{"formula": "ZrTiMoPd", "sg": "#216", "xc": "DFT-PBEsol", "energy of formation [eV per atom]": -0.4}
{"formula": "SrRhSn", "sg": "#129", "xc": "r²SCAN+SOC", "energy of formation [eV per atom]": -0.7}
{"formula": "Mg3BeS2Se2", "sg": "#160", "xc": "r²SCAN+D3(BJ)", "energy of formation [eV per atom]": -1.4}
{"formula": "RbAgTe", "sg": "#194", "xc": "SCAN", "energy of formation [eV per atom]": -0.7}